With r²SCAN, we obtain for Ba2Co4Si5 in Cmcm a nearest-neighbour Co–Si distance of 2.25 Å and a nearest-neighbour Ba–Si distance of 3.19 Å. Calculations on Rh2Ir3Pt2 in Cmmm, No. 65 with r²SCAN yield a d_NN(Pt–Pt) of 2.62 Å, a nearest-neighbour Rh–Ir distance of 2.66 Å and a d_NN(Ir–Ir) of 2.67 Å. Calculations on Cu8ZnAl4 in Pmm2, No. 25 with r²SCAN yield a nearest-neighbour Cu–Zn distance of 2.38 Å, a nearest-neighbour Cu–Al distance of 2.43 Å and a d_NN(Cu–Cu) of 2.48 Å. With r²SCAN, we obtain for KVO2(SO4) in P2_12_12_1, No. 19 a nearest-neighbour S–O distance of 1.44 Å, a nearest-neighbour V–O distance of 1.59 Å and a nearest-neighbour K–O distance of 2.71 Å.